Computed values

one N atom replacing one O atom in a-InGaZnO4 at a reduced density of 5.53 g/cm³ (charge +1, as N bonded to an O, with O bonded to Ga at 1.90 Å, and N bonded to Ga at 1.94 Å, Ga at 1.95 Å, Ga at 1.99 Å) was studied in DFT-r2SCAN (remark: a learned potential made the glass), where its O-N bond length equals 1.454 Å, its highest harmonic vibrational frequency of the defect atoms (host fixed) equals 901 cm^-1, its Bader partial charge on that oxygen equals -0.83 e and its Bader partial charge on that nitrogen equals -0.92 e.

substitutional N on the O site in amorphous Ga-Zn-O (Ga:Zn = 2:1) (charge +1, as N bonded to an O, with O bonded to Ga at 1.88 Å, Ga at 2.12 Å, and N bonded to Ga at 1.92 Å, Ga at 1.93 Å, Ga at 1.96 Å) was studied in DFT-r2SCAN (remark: a learned potential made the glass), where its O-N bond length equals 1.523 Å, its highest harmonic vibrational frequency of the defect atoms (host fixed) equals 850 cm^-1, its Bader partial charge on that oxygen equals -0.88 e and its Bader partial charge on that nitrogen equals -0.95 e.

N on O's site in amorphous Ga-Zn oxide (Ga:Zn = 1:5) (charge +1, as N bonded to an O, with O bonded to Zn at 1.99 Å, Zn at 2.14 Å, Zn at 2.22 Å, and N bonded to Zn at 1.91 Å, Ga at 2.00 Å, Zn at 2.02 Å) was studied in DFT-r2SCAN (remark: a learned potential made the glass), where its O-N bond length equals 1.511 Å, its highest harmonic vibrational frequency of the defect atoms (host fixed) equals 777 cm^-1, its Bader partial charge on that oxygen equals -0.88 e and its Bader partial charge on that nitrogen equals -0.86 e.

Within DFT-r2SCAN, substitutional N at the O site in a-InGaZnO with In:Ga:Zn = 4:1:1 (charge +1, as N bonded to an O, with O bonded to In at 2.24 Å, In at 2.31 Å, and N bonded to Ga at 1.89 Å, Ga at 1.93 Å, In at 2.21 Å) (remark: a learned potential made the glass) is found to have an O-N bond length of 1.477 Å, a highest harmonic vibrational frequency of the defect atoms (host fixed) of 870 cm^-1, a Bader partial charge on that oxygen of -0.85 e and a Bader partial charge on that nitrogen of -0.93 e.